Calculated properties

crystal	symmetry	system	theory	result
GaAlO3	Cm, No. 8	under uniaxial strain of +3% in the [100] direction	DFT (PBE)	longest Al–neighbour distance in the first coordination sphere 2.038 Å; mean ε_trans -0.840 %
Ga3AlP2As2	Cm, No. 8	under uniaxial strain of +1.5% in the [001] direction	DFT (PBE)	longest Al–neighbour distance in the first coordination sphere 2.498 Å; mean ε_trans -0.324 %
Ga3AlP4	Amm2, No. 38	ε_biax = -1% in the (001) plane	DFT (PBE)	longest Al–neighbour distance in the first coordination sphere 2.372 Å; lattice strain perpendicular to the (001) planes 0.880 %
Ga2AlInAs3Sb	Pmm2	-3% biaxial strain in the (010) plane	DFT (PBEsol)	longest Al–neighbour distance in the first coordination sphere 2.451 Å; lattice strain perpendicular to the (010) planes 2.199 %
InGa3Al2N6	Cm	-1% uniaxial strain along [010]	DFT (PBEsol)	longest Al–neighbour distance in the first coordination sphere 1.937 Å; mean ε_trans 0.247 %
Ga3Al3N5P	Cm, No. 8	ε_biax = +1.5% in the (001) plane	DFT (PBEsol)	longest Al–neighbour distance in the first coordination sphere 1.935 Å; lattice strain perpendicular to the (001) planes -1.208 %
Ti3MoAl8	Imm2, No. 44	under uniaxial strain of -3% in the [100] direction	DFT (PBEsol)	longest Al–neighbour distance in the first coordination sphere 2.917 Å; mean ε_trans 1.066 %
Ag6AlBi	Pmm2, No. 25	under uniaxial strain of +1.5% in the [010] direction	DFT (PBE)	longest Al–neighbour distance in the first coordination sphere 3.317 Å
YIn2Al2N5	Cm	-1% uniaxial strain along [010]	DFT (PBE)	longest Al–neighbour distance in the first coordination sphere 1.979 Å; mean ε_trans 0.290 %
In4GaAlSb6	Cm, No. 8	under uniaxial strain of +1% in the [100] direction	DFT (PBEsol)	longest Al–neighbour distance in the first coordination sphere 2.720 Å; mean ε_trans -0.331 %
Ga3AlN3P	Cm, No. 8	under uniaxial strain of -2% in the [001] direction	DFT (PBEsol)	longest Al–neighbour distance in the first coordination sphere 1.937 Å; mean ε_trans 0.466 %
MgInAlO4	Imma, No. 74	ε_biax = -1.5% in the (001) plane	r2SCAN meta-GGA	longest Al–neighbour distance in the first coordination sphere 1.968 Å; lattice strain perpendicular to the (001) planes 1.464 %